Calculated properties

[LDA on r2SCAN+rVV10 geometries] freestanding ZrO2 membrane with (001) faces and 4 cation layers, derived from the polar oIII polymorph (Pca2_1), polar axis along c, 2 H2O adsorbed on each surface and 1 H⁺ transferred from the positive to the negative surface per 27 Å² cell (remark: not checked against measurements; rough, as the bare film leaves this phase): energy change from the bare film (per cell, taking up H2O, negative if favorable) = -7.740 eV
[PBEsol on r2SCAN+rVV10 geometries] polar o-HfO2 (101) (bulk Pmn2_1, free-standing slab, 6 cation layers), indexed on a 3.4 × 5.1 × 3.8 Å cell, 1×2 cell, with 1 × (O²⁻ added on the positive face and O²⁻ taken off on the negative face) per 52 Å² cell (remark: not checked against measurements; includes the effect of the field from its faces' net charge; it may have no barrier to the lower form; rough, as the bare film leaves this phase; only metastable): energy change from the bare film (per pair of charges put on the faces, negative if favorable) = 3.414 eV